At the r2SCAN level, N on C's site next to O on C's site in 4H-SiC (space group P63mc) (4H polytype, charge +1, on the C site with 4 Si at 1.89 Å, atom: Si with 1 O at 1.83 Å, 2 C at 1.87 Å and 1 Si at 2.41 Å, 1.8 Å from the defect) shows a net Bader charge on Si in the ground state of 2.06 e and a change in Si Bader charge relative to the perfect crystal of -0.67 e.
At the transition-state theory on r2SCAN+rVV10 level, the reaction MoO2Br2 → MoO2Br2* (in which the surface's Si-N bond parts) on non-crystalline Si$_3$N$_4$ with 4.3 surface NH$_2$ and 4.3 surface NH per square nanometer (1.16 nm² cell, gas at 10 Pa) (remark: this method missed its lab check on sticking probabilities; its edge-sharing tetrahedra may be unusually reactive; one patch of a glass that a learned potential made; the slab has a lower form; with estimated vibrations) shows a lg(A/s⁻¹) for the forward reaction of the adsorbed reactant, T = 250 °C of 13.7 and a log10(k/s⁻¹) from the adsorbed state at 250 °C of 2.4.
At the r2SCAN+rVV10 level, one Mn atom on free-standing pristine monolayer 1H-MoTe2 (where it lands) (remark: this method missed its lab check) shows a distance of the atom from the monolayer mid-plane of 3.59 angstrom.
According to CCSD(T)//ωB97X-D3(BJ), the gas-phase ion-pair formation e⁻ + NbF2Cl → NbF2⁺ + Cl⁻ + e⁻ (remark: not checked against measurements) has a thermochemical threshold at 0 K of 8.97 eV.
At the scalar-relativistic r2SCAN level, an isolated Ta⁰–Au⁰ atom pair (lowest electronic state found, spin-unrestricted) shows a ⟨S²⟩ value at R = 1 Å of 6.01, a ⟨S²⟩ value at R = 1.1 Å of 6.01, a ⟨S²⟩ value at R = 1.2 Å of 6.01, a ⟨S²⟩ value at R = 1.3 Å of 6.01, a ⟨S²⟩ value at R = 1.4 Å of 6.01 and a ⟨S²⟩ value at R = 1.5 Å of 6.01.
At the PBEsol level, F atom adsorption on the (100) surface of copper (space group #225) (unreconstructed, with the step along [011], on the vicinal (9 -1 1) surface with terraces 11.4 Å wide, one F per 7.6 Å of step, with F at the step, bonded to 2 Cu of the step's edge) (remark: converged only to about 0.04 eV) shows a work-function shift Δφ with respect to the clean surface of 0.50 eV.
According to r2SCAN+rVV10, bis(cyclopentadienyl)dihydridomolybdenum adsorbed on a-MoO$_3$ surface (4.1 OH nm⁻²) representing the native oxide of molybdenum (1.46 nm² cell) (remark: one patch of a glass that a learned potential made) has a minimum interatomic distance between Mo of the adsorbed molecule and O of the substrate surface of 2.14 angstrom and a net charge of the adsorbed molecule by Bader charge analysis of 1.64 e.
At the PBEsol ΔSCF on r2SCAN+rVV10 geometries level, a C atom (bonded to H and 2 C, and to Si of the surface) of intact adsorbed Pt(MeCp)Me3 on clean NiSi(010) slab (Miller indices referred to the Pnma cell with b shortest) (coverage 0.89 per nm²) (remark: its lab check passed, but had no case like this; the thin slab distorts; the surface is metastable, as it has a lower form; partly dissociated, with a bond stretched by over 18%; at best metastable, as a reacted form is lower) shows a BE(C 1s) relative to the Fermi edge with single-line experimental calibration of 284.53 eV.
According to scalar-relativistic ωB97M-V, an isolated pair of neutral Co and Tl atoms (lowest electronic state found, relative to the separate atoms) (remark: not checked against measurements) has an interaction potential at an internuclear distance of 0.8 Å of 469.1 eV and an interaction potential at an internuclear distance of 0.9 Å of 289.1 eV.
At the PBE0-D3(BJ)//ωB97X-D3(BJ) level, AlCl2(AsH3) → AlCl2 + AsH3 (gas phase) (remark: not checked against measurements) shows a BDE at 0 K of 0.49 eV.
According to r2SCAN+rVV10, the etch step (*O)2Si(CH3)2 + HF(g) + H2O(g) → (*O)2SiF(CH3) + CH4(g) + H2O(g) (HF replacing CH3, with H2O as the proton's relay) on non-crystalline SiO$_2$ carrying 4.1 Si-CH$_3$ moieties per nm² (at the Si that starts bonded to O at 1.64, O at 1.65, C at 1.84 and C at 1.85 Å, whose 1.85 Å bond breaks, 1.45 nm² cell) (remark: not checked against measurements; may include the release of crowding strain; one patch of a glass that a learned potential made; one site of one small amorphous model) has an E(separated products) − E(separated reactants) of -1.66 eV and a reaction energy before product desorption (relative to isolated reactants) of -2.14 eV.
According to HSE06 on r2SCAN geometries, a Zn atom (bonded to 5 O at 1.97 to 2.37 Å) in In-Zn-O in the amorphous phase (In:Zn at. ratio 1:1) (defect-free, quenched sample 4) (remark: such values missed their lab check; a learned potential made the glass) has a ⁶⁷Zn NQCC (C_Q) of 13.3 MHz.
At the harmonic transition-state theory on r2SCAN+rVV10//rev-vdW-DF2 level, the bond scission of adsorbed CH$_3$NH that gives CH$_2$NH* and H* on ruthenium (0001) (remark: the same calculation in rev-vdW-DF2 missed its lab check on barriers) shows a log10 of the forward rate constant in s⁻¹ at 200 °C of 8.6, a log10 of the forward rate constant in s⁻¹ at 300 °C of 9.3, a log10 of the forward rate constant in s⁻¹ at 400 °C of 9.8 and a base-10 logarithm of the per-site reverse rate constant in s⁻¹ at 300 °C and unit coverages of 6.3.
According to r2SCAN, SnO$_2$ (P42/mnm) heavily doped with Se to 1.1×10²¹ cm⁻³ (2.08% substitution of O) (periodic array of neutral dopants, at the undoped r2SCAN lattice, site symmetry m, no spin-orbit coupling) (remark: not checked against measurements; another form is close in energy, and other methods may prefer it) has a calculated mean energy of the second-lowest impurity band in the gap (above the valence band edge) of 0.64 eV, a calculated bottom of the second-lowest impurity band in the gap (above the valence band edge) of 0.61 eV, a calculated top of the second-lowest impurity band in the gap (above the valence band edge) of 0.67 eV, a filling of the second-lowest impurity band in the gap of 100 %, a share on Se of the second-lowest impurity band in the gap of 44 % and a share on Se's neighbors of the second-lowest impurity band in the gap of 5 %.
According to scalar-relativistic ωB97M-V, an isolated Sc⁰–La⁰ atom pair (lowest electronic state found, head-on collision, by centre-of-mass energy) (remark: not checked against measurements) has a minimum approach distance at an energy of 1 eV of 2.008 angstrom, a minimum approach distance at an energy of 3 eV of 1.891 angstrom, a minimum approach distance at an energy of 10 eV of 1.687 angstrom, a minimum approach distance at an energy of 30 eV of 1.430 angstrom, a minimum approach distance at an energy of 100 eV of 1.128 angstrom and a minimum approach distance at an energy of 300 eV of 0.864 angstrom.
At the r2SCAN+rVV10 level, CF$_3$COOH/α-Al$_2$O$_3$(0001) (clean surface) (coverage 0.73 per nm², intact) (remark: not checked against measurements; at best metastable, as a reacted form is lower in r2SCAN+rVV10; a bond of the surface opens) shows an E$_{slab}$+ads − E$_{slab}$ − E$_{ads}$,free of -1.46 eV.